We ran r²SCAN+U+rVV10 on TiIBr in Pmn21 and found that its electron mass within layers is 3.9 m_e, its electron density of states mass is 5.5 m_e, its effective density of conduction states at 300 K is 3.3e+20 per cm³, its distance to the next conduction band of its spin is 0.01 eV, its hole mass is 6.5 m_e and its hole mass within layers is 4.4 m_e. We ran r²SCAN+rVV10 on Ca2SrBr6 in C2/m and found that its electron mass within layers is 0.74 m_e, its electron density of states mass is 1.4 m_e, its effective density of conduction states at 300 K is 4.1e+19 per cm³, its distance to the next conduction band is 0.23 eV, its hole mass is 1.2 m_e and its hole mass within layers is 2.2 m_e. When RbH2SI in Pmma is calculated with r²SCAN+rVV10, the electron mass within layers is 0.47 m_e, the electron density of states mass is 0.44 m_e, the effective density of conduction states at 300 K is 7.3e+18 per cm³, the distance to the next conduction band is 0.64 eV, the hole mass is 1.6 m_e and the hole mass within layers is 2.3 m_e. We ran r²SCAN+rVV10 on C6H14Cl2Na2O9S2 in C2/c and found that its electron mass within layers is 1.1 m_e, its electron density of states mass is 2.4 m_e, its effective density of conduction states at 300 K is 9.6e+19 per cm³, its distance to the next conduction band is 0.56 eV, its hole mass is 40 m_e and its hole mass within layers is 29 m_e. We ran r²SCAN+rVV10 on Pb2CdO2I2 in C2/m and found that its electron mass within layers is 0.37 m_e, its electron density of states mass is 1.0 m_e, its effective density of conduction states at 300 K is 2.6e+19 per cm³, its distance to the next conduction band is 0.52 eV, its hole mass is 1.3 m_e and its hole mass within layers is 1.2 m_e. We ran r²SCAN+U+rVV10 on Mn2Sb3O6Cl in P2/c and found that its electron mass within layers is 0.62 m_e, its electron density of states mass is 0.93 m_e, its effective density of conduction states at 300 K is 2.3e+19 per cm³, its distance to the next conduction band of its spin is 0.09 eV, its hole mass is 6.0 m_e and its hole mass within layers is 9.0 m_e. We ran r²SCAN+rVV10 on RbAsBr4 in Cmcm and found that its electron mass within layers is 0.10 m_e, its electron density of states mass is 1.1 m_e, its effective density of conduction states at 300 K is 2.8e+19 per cm³, its distance to the next conduction band is 0.18 eV, its hole mass is 0.31 m_e and its hole mass within layers is 0.21 m_e. When Sc2O2IBr in C2/m is calculated with r²SCAN+rVV10, the electron mass within layers is 1.4 m_e, the electron density of states mass is 3.7 m_e, the effective density of conduction states at 300 K is 1.8e+20 per cm³, the distance to the next conduction band is 0.02 eV, the hole mass is 0.73 m_e and the hole mass within layers is 0.49 m_e. When gamma-PdCl2 in P21/c is calculated with r²SCAN+rVV10, the electron mass within layers is 0.66 m_e, the electron density of states mass is 1.2 m_e, the effective density of conduction states at 300 K is 3.1e+19 per cm³, the distance to the next conduction band is 0.13 eV, the hole mass is 1.6 m_e and the hole mass within layers is 1.4 m_e. When KLiSnS2 in C2/m is calculated with r²SCAN+rVV10, the electron mass within layers is 0.30 m_e, the electron density of states mass is 0.38 m_e, the effective density of conduction states at 300 K is 5.9e+18 per cm³, the distance to the next conduction band is 0.60 eV, the hole mass is 3.7 m_e and the hole mass within layers is 4.8 m_e. When ScN3O9 in P21/c is calculated with r²SCAN+rVV10, the electron mass within layers is 2.8 m_e, the electron density of states mass is 4.1 m_e, the effective density of conduction states at 300 K is 2.1e+20 per cm³, the distance to the next conduction band is 0.02 eV, the hole mass is 8.9 m_e and the hole mass within layers is 10 m_e. We ran r²SCAN+U+rVV10 on VO(SeO3)·H2O in P-1 and found that its electron mass within layers is 2.9 m_e, its electron density of states mass is 6.6 m_e, its effective density of conduction states at 300 K is 4.2e+20 per cm³, its distance to the next conduction band of its spin is 0.08 eV, its hole mass is 46 m_e and its hole mass within layers is 32 m_e.